Simulation summary

Task: estimate the r²SCAN+rVV10 result for La4CuP4O [Cm, No. 8].
Answer: mean atomic volume 23.3 Å^3/atom